Task: estimate the HSE06 result for Hf₃ZrO₈ in P-1.
Answer: E_f -3.63 eV per atom

Task: estimate the r2SCAN+rVV10 result for spinel zinc aluminum sulfide.
Answer: E_f -1.23 eV per atom

Task: estimate the r2SCAN+rVV10 result for MgGa₂SnN₄ in Pmn2₁.
Answer: E_f -0.62 eV per atom

Q: What does r2SCAN give for Zn2GeSiN4 in Pmn21?
A: The E_f is -0.61 eV per atom.

Q: What does LDA give for Sc₄SeS₃ in Cmmm?
A: The E_f is -2.02 eV per atom.

Task: estimate the r2SCAN+rVV10 result for Ti2CuIn in I4/mmm.
Answer: E_f -0.20 eV per atom

Task: estimate the r2SCAN result for LiPbF₃ in R3c.
Answer: E_f -2.79 eV per atom

Q: What does r2SCAN+rVV10 give for RbPaF₆ in Cmme?
A: The E_f is -3.79 eV per atom.

Q: What does r2SCAN+rVV10 give for BaPdAuBi₂ in P2₁/m?
A: The E_f is -0.63 eV per atom.

Task: estimate the r2SCAN result for Na₂Mg₃Br₈ in R-3m.
Answer: E_f -1.73 eV per atom

Task: estimate the r2SCAN result for K₃Ca₂RuO₆ in C2/m.
Answer: E_f -2.09 eV per atom

Q: What does r2SCAN give for Ca2Co2Br in P63/mmc?
A: The E_f is -0.67 eV per atom.